First-principles data

interstitial oxygen near the interface between SiO₂ and Si(110) (1.7 Å deep in the Si from interface 1, bonds to 2 Si at charge 0 vs. 2 Si at charge -2) was studied in TASK (remark: one site in one model; shallow levels aren't counted; the defect moves or rebonds away from this site), where its most stable charge state over the full Si bandgap equals 0.00 e. Within r²SCAN+rVV10//rev-vdW-DF2, the surface reaction NH₃* → NH₂* + H* on the (0001) face of ruthenium at an initial methylcyclopentadienyl (MeCp) coverage of 1.9 nm⁻² (periodic surface cell of 1.59 square nanometres) (remark: the same calculation in rev-vdW-DF2 missed its lab check on clean surfaces' barriers; the clean surface's cell may differ in width) is found to have a change in transition-state energy from the clean surface, with both energies relative to the gas of 0.22 eV.